Calculated properties

Calculations on Ca2HfZrP4 in P2/m with r2SCAN meta-GGA yield a mean bond length at the P site for 6-fold coordination of 2.769 Å.
With r2SCAN meta-GGA, we obtain for TaNbAs2P2 in P1 a mean bond length at the P site for 6-fold coordination of 2.662 Å.
Calculations on La6As2SbP3 in C2/m with r2SCAN meta-GGA yield a mean bond length at the P site for 6-fold coordination of 3.058 Å.
With r2SCAN meta-GGA, we obtain for TaNbAsP3 in P1 a mean bond length at the P site for 6-fold coordination of 2.637 Å.
Calculations on Ta3Nb3As3Sb2P in C2 with r2SCAN meta-GGA yield a mean bond length at the P site for 6-fold coordination of 2.620 Å and a mean bond length at the Sb site for 6-fold coordination of 2.743 Å.
Calculations on Ir2AsPO8 in Imm2 with r2SCAN meta-GGA yield a mean bond length at the P site for 6-fold coordination of 1.770 Å.